Crystal; System; Theory; Remark; Vertical +2→+1 transition level above the VBM of monoclinic HfO₂ [eV]; E_relax after vertical transition (+2 → +1) [eV]; Configuration coordinate displacement ΔQ for the +2/+1 transition [amu^½ Å]
O vacancy near the monoclinic-HfO₂(001)/amorphous-SiO₂ interface; 4.6 Å into the amorphous SiO2 from interface 2, at a site bonded to 2 Si; DFT-HSE06; "one site in one model; a metastable level; not converged with the cell's size; this method missed its lab check; includes rebonding"; 4.89; 2.71; 15.2